According to MS2, Ag1 Mg1 Zn2 (space group P4/mmm) has a density of states within about 0.2 eV of the Fermi level of 0.300 states/eV per atom and a mean Fermi velocity of 11.55 10⁵ m/s. According to DFT-PBEsol, CdRhNiIn (space group F-43m) has a density of states within about 0.2 eV of the Fermi level of 0.607 states/eV per atom and a mean Fermi velocity of 4.581 10⁵ m/s. At the r2SCAN+rVV10 level, TaRu2Cu (space group I-4m2) shows a density of states within about 0.2 eV of the Fermi level of 1.148 states/eV per atom and a mean Fermi velocity of 2.357 10⁵ m/s. At the HSE12s level, Hf1 In1 Pt1 Rh1 (space group I-4m2) shows a density of states within about 0.2 eV of the Fermi level of 0.124 states/eV per atom.